Calculated properties

At the PBEsol on r2SCAN geometries level, interstitial O (1.5 Å outside the electrode's outer plane; nearest its centre are O at 0.0 Å, Hf at 2.1 Å and Mo at 2.2 Å) in a stack of Mo(110)/m-HfO2(010)/Mo(110) MIM stack (remark: atoms' shifts narrowly missed their lab check; one small model of the interface) shows a defect-induced Mo 3d XPS binding energy shift in the initial-state approximation for the one atom of the lower-valued of 2 types located 3.9 Å from the center of the defect of -0.04 eV and a defect-induced Mo 3d BE shift without final-state effects (one atom 3.9 Å from the defect center, higher signed value of the 2 site types there) of 0.02 eV.